- Mo0.5W0.5Te2 on MoTe2: r²SCAN+rVV10 with HSE06 band edges (remark: this method failed a lab check: barrier for holes) VBM of MoTe₂ relative to Mo₀.₅W₀.₅Te₂ -0.186 eV
- interface of Sr₀.₅Pb₀.₅SnO₃ with BaHf₀.₂₅Ge₀.₇₅O₃ (substrate: KTaO₃(001)): a dielectric-dependent hybrid + SOC (remark: this method failed a lab check: barrier for electrons) CBM of BaHf₀.₂₅Ge₀.₇₅O₃ relative to Sr₀.₅Pb₀.₅SnO₃ -0.456 eV